Calculated properties

Calculations on Br$_{3}$IrTe$_{6}$ in R-3c with r2SCAN+rVV10 yield an average electron effective mass of 0.35 mₑ. Calculations on Hg$_{3}$Te$_{7}$Zn$_{4}$ in Cm with DFT-LDA yield a calculated bandgap energy of 0.19 eV. With DFT (PBEsol), we obtain for InO$_{4}$V in I4$_{1}$/a (at the lattice parameters of ScVO$_{4}$) an average electron effective mass of 1.11 mₑ. With MS-PBEl, we obtain for Bi$_{2}$PSc$_{4}$Se in P4/mmm a formation energy of -1.06 eV per atom.